{"compound": "manganese gallium sulfide (MnGa2S4)", "space_group": "I-4", "method": "r²SCAN", "ΔE_f [eV/atom]": -0.92}
{"compound": "BeB2N2", "space_group": "R-3m", "method": "r²SCAN", "ΔE_f [eV/atom]": -0.62}
{"compound": "scandium vanadium manganese nitride Sc3V2Mn4N3", "space_group": "I4/mmm", "method": "r²SCAN", "ΔE_f [eV/atom]": -1.08}
{"compound": "PbZn2Re2TeO14", "space_group": "P-31c", "method": "r2SCAN+rVV10", "ΔE_f [eV/atom]": -1.47}
{"compound": "Li2GaTi2IrO8", "space_group": "P2_12_12_1", "method": "r2SCAN+U", "ΔE_f [eV/atom]": -2.45}
{"compound": "B20 iron monogermanide", "space_group": "P2_13", "method": "r²SCAN", "ΔE_f [eV/atom]": 0.11}
{"compound": "Rh2CoSb", "space_group": "I4/mmm", "method": "r²SCAN", "ΔE_f [eV/atom]": -0.24}
{"compound": "thallium indium chloride TlInCl2", "space_group": "P4mm", "method": "r2SCAN+rVV10", "ΔE_f [eV/atom]": -1.09}
{"compound": "cesium lanthanum silver selenide CsLa2AgSe4", "space_group": "Cmcm", "method": "r²SCAN", "ΔE_f [eV/atom]": -1.83}
{"compound": "yttrium molybdenum oxide Y3MoO7", "space_group": "C222_1", "method": "r2SCAN+U", "ΔE_f [eV/atom]": -3.39}
{"compound": "TaTe2I2", "space_group": "C2/m", "method": "optB86b-vdW", "ΔE_f [eV/atom]": -0.29}
{"compound": "lanthanum oxide La3O", "space_group": "I4/mmm", "method": "r²SCAN", "ΔE_f [eV/atom]": -1.50}